| Crystal | System | Method | Remark | Free energy of adsorption with harmonic vibrational contributions at 200 °C and 10 Pa [eV] | Free energy of adsorption with harmonic vibrational contributions at 300 °C and 10 Pa [eV] | Free energy of adsorption with harmonic vibrational contributions at 400 °C and 10 Pa [eV] |
|---|---|---|---|---|---|---|
| Al(iPr-amd)Cl2 fragment adsorbed on Al-terminated Ni2Al3(10-11) | iPr-amd: N,N'-diisopropylacetamidinate | rev-vdW-DF2 | this method missed its lab check on binding energies; some starts fell apart, so it may be short-lived | -0.08 | 0.27 | 0.61 |